DFT results

r²SCAN with spin-orbit coupling predicts that IPdSb (space group P2_13, no. 198) has a Fermi-surface-averaged spin splitting in r²SCAN of 45 meV.